rhombohedral Ba3Pb5S8 (R3m, rhombohedral) by DFT (r2SCAN) => max(⟨m_e*⟩, ⟨m_h*⟩) 0.41 m0
orthorhombic ZnBeBr4 (I222, orthorhombic) by r²SCAN+rVV10 => max(⟨m_e*⟩, ⟨m_h*⟩) 1.86 m0, electron–hole mass asymmetry (larger mean mass divided by smaller) 4.14
chalcopyrite zinc germanium arsenide (I-42d, tetragonal) by r²SCAN+rVV10 => max(⟨m_e*⟩, ⟨m_h*⟩) 0.30 m0
orthorhombic Ca5Sb2O2 (Pbam, orthorhombic) by DFT (r2SCAN) => max(⟨m_e*⟩, ⟨m_h*⟩) 0.38 m0
cubic Rb2SeCl6 (Fm-3m, cubic) by r²SCAN+rVV10 => max(⟨m_e*⟩, ⟨m_h*⟩) 2.27 m0, electron–hole mass asymmetry (larger mean mass divided by smaller) 4.12
Ga2Al2SbAs3 (Fmm2) by r²SCAN+rVV10 => max(⟨m_e*⟩, ⟨m_h*⟩) 0.41 m0
PbS (Immm) by DFT (r2SCAN) => max(⟨m_e*⟩, ⟨m_h*⟩) 0.41 m0
orthorhombic KCaI2Br (Cmcm, orthorhombic) by r²SCAN+rVV10 => max(⟨m_e*⟩, ⟨m_h*⟩) 1.52 m0, electron–hole mass asymmetry (larger mean mass divided by smaller) 2.35
monoclinic zinc metaarsenite (P21/c, monoclinic) by DFT (r2SCAN) => max(⟨m_e*⟩, ⟨m_h*⟩) 3.63 m0, electron–hole mass asymmetry (larger mean mass divided by smaller) 3.38
cubic antimony trioxide (Fd-3m, cubic) by DFT (r2SCAN) => max(⟨m_e*⟩, ⟨m_h*⟩) 4.38 m0, electron–hole mass asymmetry (larger mean mass divided by smaller) 6.39
Ta2Ni3S8 (Pbam) by DFT (r2SCAN) => max(⟨m_e*⟩, ⟨m_h*⟩) 2.63 m0
tetragonal lithium perrhenate (P-421m, tetragonal) by DFT (r2SCAN) => max(⟨m_e*⟩, ⟨m_h*⟩) 3.99 m0, electron–hole mass asymmetry (larger mean mass divided by smaller) 1.74
antimonselite (antimony selenide) by r²SCAN+rVV10 => max(⟨m_e*⟩, ⟨m_h*⟩) 0.91 m0
stannite copper cadmium tin sulfide (I-42m, tetragonal) by DFT (r2SCAN) => max(⟨m_e*⟩, ⟨m_h*⟩) 0.90 m0
orthorhombic LiGeBr3 (Pnma, orthorhombic) by r²SCAN+rVV10 => max(⟨m_e*⟩, ⟨m_h*⟩) 2.18 m0, electron–hole mass asymmetry (larger mean mass divided by smaller) 2.29
SrCuScSe3 (Cmcm) by DFT (r2SCAN) => max(⟨m_e*⟩, ⟨m_h*⟩) 0.78 m0